amorphous InGaZnO4 of low density (4.75 g/cm³), O atom (bonded to 2 In and 2 Ga; 3.91 Å from the defect) at interstitial H (charge -1; as H on metal; nearest metals Ga at 1.6 Å, In at 2.9 Å, Zn at 2.9 Å, In at 3.1 Å and Zn at 3.1 Å)
functional: r²SCAN
remark: not checked against measurements; a learned potential made the glass; the structure isn't a minimum in HSE06; usually not the lowest form at this charge; includes a lasting rearrangement of the glass; without the cell's charged background, about 0.2 eV higher per unit of positive charge; with the core hole its sign may differ
initial-state O 1s binding-energy shift (relative to its element's mean in the defect-free film): 0.88 eV
initial-state O 1s binding-energy shift (relative to the same atom without the defect): -0.18 eV